Computed values

crystal & system & theory & remark & result \\
\hline
OSG (SiCOH) with two methyl groups per three Si atoms (modeled as Si27C18O45H54) & reaction Si-CH3 + H2O → Si-OH + CH4 of one molecule with one Si-CH3 bond, at a typical Si–C linkage of 1.84 Å, target Si bonded to 3 O and 1 C, leaving C to 3 H and 1 Si, with Si–C–X angles of 109°, 110° and 113° & r²SCAN+rVV10 & this method missed its lab check on reaction energies; the glass is a bond-switching model & ΔGr (byproduct removed to the gas phase, T = 25 °C, pi = 1 bar for every gas) -1.12 eV; ΔGr (byproduct removed to the gas phase, T = 400 °C, pi = 1 bar for every gas) -1.05 eV; ΔGr (byproduct removed to the gas phase, T = 900 °C, pi = 1 bar for every gas) -0.95 eV \\
hydrogenated amorphous silicon carbonitride (SiCN:H) with 39% H (modelled as Si36N22C28H54) & reaction Si-N + HCl → Si-Cl + H-N of one molecule with one Si-N bond, at one 1.77 Å bond picked for a low transition state, with the attacked Si bonded to 1 H, 1 N and 2 C, and the leaving N to 1 H and 2 Si at angles of 114° and 121° to the bond & r²SCAN+rVV10 & this method missed its lab check on reaction energies; the glass is a bond-switching model & Gibbs free energy of reaction at 25 °C with each gas at 1 bar -1.07 eV; Gibbs free energy of reaction at 400 °C with each gas at 1 bar -0.51 eV; Gibbs free energy of reaction at 900 °C with each gas at 1 bar 0.21 eV \\